DFT results

| Crystal | Space group | System | Method | Mean nearest-neighbor separation [Å] | Slab thickness d between the centres of the outermost atoms [Å] | Shortest interatomic contact [Å] |
|---|---|---|---|---|---|---|
| PbCdTe2 | R-3m | (11-20) face, film thickness 4.4 Å | PBEsol | 2.834 | 2.465 | 2.788 |
| GaAlO3 | R3c | (11-20) face, film thickness 9.8 Å | PBEsol | 1.858 | 9.342 | 1.759 |
| GaAl3As3Sb | Cm | (010) face, film thickness 6.1 Å | LDA | 2.455 | 4.827 | 2.398 |
| ordered In0.5Ga0.5N | R3m | (11-20) face, film thickness 6.7 Å | PBEsol | 1.943 | 5.408 | 1.858 |